Simulation summary

* KGeO6I (P312, No. 149), uniaxial strain ∥ [1-100]: +1.2%: HSE06 theoretical electronic band gap 4.71 eV
* W2Cr3Mo (Amm2): PBEsol electronic density of states near the Fermi level (within about 0.4 eV) 0.720 states/eV per atom, polycrystalline shear modulus in the Voigt-Reuss-Hill approximation 127.1 GPa, isotropic Young's modulus in the Voigt–Reuss–Hill (VRH) scheme 332.4 GPa, highest Gamma-point phonon wavenumber of the calculated cell 321.3 cm-1, energy of mixing ΔE_mix (reference states: WCr2 and WMo2, both in space group I4/mmm) 33.72 meV atom⁻¹, Poisson's ratio (Voigt–Reuss–Hill average) 0.308
* Mg2CdZn2Te5 (Imm2): HLE16 harmonic average of the effective mass of holes over crystal directions 0.491 m_0
* Zr5GeTa2C2 (I4/mmm, No. 139): PBEsol heat of formation -0.03 eV per atom
* Sc3In2Al intermetallic (P4/mmm, No. 123): HSE06 electronic density of states near the Fermi level (within about 0.4 eV) 0.599 states/eV per atom
* ordered AlP0.5Sb0.5 (P3m1, No. 156), uniaxial strain ∥ [11-20]: -3%: PBEsol (remark: without LO-TO splitting) ω_max(Γ) 413 cm-1
* scandium palladium copper germanide ScPdCuGe2 (I-4m2, No. 119), biaxially strained by -3.6% in the (001) plane: HISS frequency of the lowest Γ-point optical mode (negative values denote imaginary frequencies) 87.49 cm-1
* barium platinum arsenide BaPt2As2 (I4/mmm, No. 139): PBEsol (remark: doubtful) unscreened plasma frequency along c 3.979 eV